{"compound": "FrAlS2", "space_group": "C2/c", "method": "r2SCAN+rVV10", "average volume per atom [Å^3/atom]": 31.2}